First-principles data

PBEsol gives a neutral In vacancy (site 2 of 4) in GaIn₇P₄As₄ [Pmm2] (32 atoms per supercell, pure elements as reference) (remark: doubtful) an energy of formation of 3.2 eV.

BEEF-vdW predicts that a neutral Al vacancy (next to 9 Al, 1 Fe and 1 Mn) in Al₁₂FeMn [Amm2] (28 atoms per supercell, pure elements as reference) (remark: doubtful: it includes the strain energy of another functional's geometry) has an energy of formation of 1.5 eV.

LDA gives a neutral Zn vacancy (site 2 of 2) in HZn₂BO₄ [P2₁] (32 atoms per supercell, pure elements as reference) (remark: doubtful: it includes the strain energy of another functional's geometry) an energy of formation of 6.5 eV.

BEEF-vdW gives a neutral N vacancy (next to 5 Sc and 1 Y) in InSc₄Y₂N₇ [C2/m] (42 atoms per supercell, pure elements as reference) (remark: doubtful: it includes the strain energy of another functional's geometry) an energy of formation of 3.5 eV.

r²SCAN predicts that a neutral Ge vacancy in clinopyroxene InNaGe₂O₆ (40 atoms per supercell, pure elements as reference) has an energy of formation of 9.7 eV.

r²SCAN predicts that a neutral Se vacancy (next to 4 Pd) in CuPd₅Se₈ [I4̄m2] (28 atoms per supercell, pure elements as reference) has an energy of formation of 1.5 eV.

HSE06 gives a neutral Se vacancy (site 6 of 6) in ordered Mg₀.₅Cd₀.₅Se [P3m1] (48 atoms per supercell, pure elements as reference) (remark: doubtful: it includes the strain energy of another functional's geometry) an energy of formation of 4.5 eV.

r²SCAN gives a neutral Ba-on-Zn antisite defect in Cr₂ZnBaO₈ [R3̄] (48 atoms per supercell, pure elements as reference) an energy of formation of -2.6 eV.